Simulation summary

- RuNi2Al2Ge (I4/mmm): SevenNet-0 (machine-learned potential) formation energy -0.5 eV per atom
- Hf2VCN2 (Cm): vdW-DF3-opt1 (remark: doubtful: it includes the strain energy of another functional's geometry) formation energy -1.1 eV per atom
- LiAlF4 (Cmmm): PBEsol formation energy -3.3 eV per atom
- LaPdAg2 (R3m): optB88-vdW formation energy -0.4 eV per atom
- InSbTe3 (P21/m): r2SCAN+rVV10 (remark: doubtful: it includes the strain energy of another functional's geometry) formation energy -0.2 eV per atom
- ZrTaGa4Al6 (I-42m): PBEsol formation energy -0.2 eV per atom
- Sc6P3TeSe2 (C2/m): LDA (remark: doubtful: it includes the strain energy of another functional's geometry) formation energy -1.6 eV per atom
- Ga3AlSb3N (Pmm2): PET-OMat-S (machine-learned potential) formation energy -0.1 eV per atom